Compound & Symmetry & Case & Functional & Remark & Result \\
\hline
gas-phase reaction SiMe2F2 → SiMeF2 + Me & - & - & ωB97M(2)//PBE0-D3(BJ) & - & bond dissociation enthalpy (BDE) at 298 K 415.1 kJ mol⁻¹ \\
the reaction Rh(acac)(CO)2(g) → Rh(s) + 13/4 C(s) + 2 CO2(g) + 7/4 CH4(g) & - & acac: acetylacetonate & r2SCAN+rVV10//rev-vdW-DF2 & this method missed its lab check, putting depositions too far uphill & reaction energy (electronic) -2.56 eV; ΔG at 200 °C with each gas at 1 bar -4.16 eV; ΔG at 300 °C with each gas at 1 bar -4.46 eV; ΔG at 400 °C with each gas at 1 bar -4.75 eV \\
gaseous Ni(OH)(Me-amd) & - & name: (N,N'-dimethylacetamidinato)(hydroxo)nickel & ωB97M-V//ωB97X-D3(BJ) & - & proportion of N 2p character in the vertically ionised molecular orbital 78 %; proportion of H 1s character in the vertically ionised molecular orbital 9 %; proportion of Ni 3d character in the vertically ionised molecular orbital 7 %; root-mean-square orbital radius r$_{rms}$ of the electron removed by vertical ionization 1.8 angstrom \\
gas-phase dissociation SiEt(OMe)2 → SiEt(OMe) + OCH3 & - & - & B2GP-PLYP-D3(BJ)//ωB97X-D3(BJ) & not checked against measurements & 0 K bond dissociation energy 3.40 eV \\
alpha-Si$_3$N$_4$ & No. 159 & Au-for-Si substitution, 6c site, 4-fold coordinated by nitrogen, average site–N distance 1.74 Å & r2SCAN with HSE06 band edges & such peaks were too low in GaN & peak emission energy E$_{em}$ for electron capture at charge -1 (if radiative) 2.60 eV \\
gaseous CrH2 & - & name: chromium dihydride & PBE0-D3(BJ)//ωB97X-D3(BJ) & not checked against measurements & vertical IP 8.80 eV; AIE (cation rearranges) 6.42 eV; VEA 0.54 eV; electron affinity (adiabatic) 1.31 eV; VDE of the anion 1.78 eV \\
Al & Fm-3m & cleavage through a sheet of Ge on Al sites in the (111) plane, 3.63 Ge per nm² or 1 per 4 primitive cells of the plane, neutral cell, cut between atomic planes 2.30 Å apart & RPBE on rescaled r2SCAN geometries & not checked against measurements & relaxed W$_{sep}$ (total for the two surfaces) 1.318 J m⁻² \\
Y–Sc co-doped polar o-phase HfO$_2$ (Pca2_1) with Y on 3.12% and Sc on 3.12% of cation sites, compensated by vacancies on 1.56% of O sites & - & stress-free, one Hf$_{30}$YScO$_{63}$ SQS, most favourable unconstrained ferroelectric reversal path identified in a cell of 32 f.u. & DFT-LDA & not checked against measurements & polarisation switching barrier 49.5 meV per formula unit \\